formula & space group & case & method & result \\
\hline
MgTiAg$_{4}$ & No. 65 & -0.75% [100] uniaxial strain & r2SCAN+SOC & mean density of states in a window of roughly ±0.2 eV centred on E$_{F}$ 0.433 states/eV per atom \\
Au6CuAl2 & C2/m & +3.6% biaxial strain in the (001) plane, other dimensions held & r²SCAN & mean density of states in a window of roughly ±0.2 eV centred on E$_{F}$ 0.300 states/eV per atom; E(ε) − E(0) 29.11 meV per atom; average in-plane stress (tensile positive) 7.035 GPa \\